Pb6YSr in Fm-3m
functional: optB88-vdW
K_0: 42 GPa

HgCd4STe4 in R3m
functional: PET-OMAD-S (machine-learned potential)
K_0: 43 GPa

RhKTe2 in P-3m1
functional: PET-OMAD-S (machine-learned potential)
K_0: 45 GPa

W2V2BC3 in Cm
functional: PET-OMAD-S (machine-learned potential)
K_0: 322 GPa

Al3Ga2N4P in I-4m2
functional: DFT (PBEsol)
K_0: 163 GPa

W2TaTi in Imm2
functional: vdW-DF2
K_0: 193 GPa

Sr4Sn4O11 in Pm
functional: DFT (PBEsol)
K_0: 122 GPa

ScSrSb in P4/nmm
functional: PET-OMat-S (machine-learned potential)
K_0: 38 GPa

Mg4Se2IBr3 in Cm
functional: rVV10
K_0: 28 GPa

Ta2ZnN4 in Fd-3m
functional: DFT (PBEsol)
K_0: 222 GPa

Rh3In3Ga in R-3m
functional: MACE-MPA-0 (machine-learned potential)
K_0: 116 GPa

MgCaC3 in Pmn21
functional: HSE06 hybrid DFT
K_0: 75 GPa

CaBaP2 in P-6m2
functional: r2SCAN meta-GGA
K_0: 47 GPa

Li3BrI2 in Imm2
functional: DFT (PBEsol)
K_0: 17 GPa

GaAl3NPAs2 in Cm
functional: GFN1-xTB (tight binding)
K_0: 71 GPa

Cu4Ba4P2SbAs in Imm2
functional: PET-MAD-S 1.6 (machine-learned potential)
K_0: 55 GPa

In3IrCa3Ge2 in P-62m
functional: DFT (PBEsol)
K_0: 68 GPa

Sn6Cu4AuCo in P-3m1
functional: MACE-MPA-0 (machine-learned potential)
K_0: 77 GPa

Cu3CoYMg in R3m
functional: SevenNet-l3i5 (machine-learned potential)
K_0: 112 GPa

AuCu2La in Cmcm
functional: r2SCAN meta-GGA
K_0: 81 GPa

AuCu3Ba4As4 in Imm2
functional: MACE-MPA-0 (machine-learned potential)
K_0: 48 GPa

Co3Ni in I4/mmm
functional: SevenNet-l3i5 (machine-learned potential)
K_0: 190 GPa

Sr2CN2ClBr in Cm
functional: DFT (PBEsol)
K_0: 44 GPa

GaHf2C in P63/mmc
functional: PET-OMat-S (machine-learned potential)
K_0: 133 GPa